First-principles data

1. initially bare amorphous InGaZnO4 surface at an adsorbed HF coverage of 0.9 nm⁻², 1.16 nm² cell: r2SCAN+rVV10 (remark: from a provisional projection; one patch of a glass that a learned potential made) mean ICOHP of the intact back bonds to Ga, In before the modification (surface O bonded to 1 H of the added atoms) -6.38 eV, mean ICOHP of the intact back bonds to Ga, In after the modification (surface O bonded to 1 H of the added atoms) -4.29 eV